| compound | symmetry | system | method | remark | calculated widest gap near the Fermi level [eV] | calculated gap between filled and empty levels [eV] | measured |
|---|---|---|---|---|---|---|---|
| thallium(I) orthoborate | P63/m | neutral Tl vacancy (V_Tl), 28-atom cell | DD-PBE0 | - | 1.667 | 0.000 | - |
| Ac2PH2Br | P-3m1 | neutral P vacancy (V_P), 24-atom cell | DFT-HSE06 | - | 1.180 | 0.000 | - |
| PbCl2-type tin(II) chloride | - | - | r²SCAN+rVV10 | - | 3.360 | 3.360 | band gap 3.9 eV |
| LiYS2 | I41/amd | neutral Li-on-Y antisite, 32-atom cell | DFT-PBEsol | doubtful: the moment doesn't fit the electron count, so bands are partly filled on this k-mesh | 1.895 | 0.000 | - |